Compound  Space group  Method  Remark  Crystal density [g/cm^3]
chromium aluminum carbide Cr<sub>5</sub>Al<sub>2</sub>C<sub>3</sub>  R-3m  r2SCAN  -  5.36
antiperovskite Fe<sub>3</sub>RhN  -  r2SCAN  elastically unstable  8.36